Computed values

Crystal; Space group; System; Method; Remark; Mn–N nearest-neighbour bond length for charge 0 [Å]; Manganese displacement from the lattice site in the 0 charge state [Å]; Mn–N nearest-neighbour bond length for charge -1 [Å]; Manganese displacement from the lattice site in the -1 charge state [Å]
monoclinic InAl7N8; No. 8; Mn dopant on an In site (Mn_{In}), an ordered alloy; DD-RSH-CAM; this charge state isn't settled; 1.91; 0.03; 2.06; 0.00